According to HISS, the H2O/2OH defect from one additional water molecule in a-InGaZnO4 (3 K/ps quench) (at a site beside a void where it rests at charge 0 as two hydroxyls, with O bonded to Ga at 1.91 Å, Zn at 2.01 Å, Zn at 2.09 Å, and O bonded to Ga at 2.01 Å, In at 2.26 Å, Fermi level at the conduction band minimum, against water vapour) (remark: a learned potential made the glass; not checked against measurements, and a related check on crystals missed; without dispersion; one site in one model) has a formation energy at charge 0 of -1.23 eV.
According to rev-vdW-DF2, AlH(Me-amd) adsorbed on Ru(0001) (Me-amd: N,N'-dimethylacetamidinate) (remark: this method missed its lab check) has an energy of formation from Al(s), CH4(g), NH3(g) and H2(g) of 1.01 eV.
At the RPBE//rev-vdW-DF2 level, Mo(C6H6)(CO)2 adsorbed on O-precovered Mo(110) with 11.4 O atoms per nm² (periodic surface cell of 1.75 square nanometres) (remark: the same calculation in rev-vdW-DF2 missed its lab check on clean surfaces; the layer rearranges into a higher form than its reference, and a lower one may exist; the layer has a lower arrangement that the search missed) shows an energy of formation from Mo(s), CH4(g), H2O(g) and H2(g) of 11.38 eV and an adsorption energy relative to that on the clean surface (positive = destabilized) of 2.43 eV.
At the RPBE//rev-vdW-DF2 level, atomic Al adsorbed on Al/Ni-terminated NiAl(110) precovered with 3.2 I per nm² (0.94 nm² cell) (remark: the same calculation in rev-vdW-DF2 missed its lab check on clean surfaces) shows an E_form relative to bulk Al of 0.32 eV and an adsorption energy relative to that on the clean surface (positive = destabilized) of -0.01 eV.
At the rev-vdW-DF2 level, CHC(O)O on the (111) surface of iridium (remark: this method missed its lab check) shows a formation energy E_f with respect to gaseous CH4, H2O and H2 of 2.91 eV.
At the r²SCAN+rVV10//rev-vdW-DF2 level, CH2CCH on the (211) surface of rhodium (remark: the same calculation in rev-vdW-DF2 missed its lab check; the slab's lower magnetic state isn't used) shows a formation energy relative to CH4(g) and H2(g) of 2.41 eV.